Computed values

germanium, S_Ge, at the measured lattice, charge +1, Td symmetry, atom: the defect's S, with 4 Ge as neighbours by RPBE (remark: the cell may be too small) -> Einstein frequency along the stiffest axis (all other atoms fixed, 64-site supercell, single k-point) 202 cm^-1
cubic diamond (carbon), H_i-Be_C complex, charge 0, Cs symmetry, atom: the defect's Be, with 1 H and 4 C as neighbours by r2SCAN (remark: may depend on the cell's size and k-points) -> highest local vibrational mode (LVM) frequency with only this atom allowed to move 1088 cm^-1, middle principal Einstein frequency of the atom with the rest of the lattice held fixed 961 cm^-1, Einstein wavenumber along the softest principal axis (all other atoms fixed) 527 cm^-1